Zn2SiGeN4 (Pc, monoclinic) was studied in LDA (remark: doubtful: it includes the strain energy of another functional's geometry), where its ZnSiN2–ZnGeN2 mixing energy (Pna21 endmembers as reference) equals 1.516 meV/atom.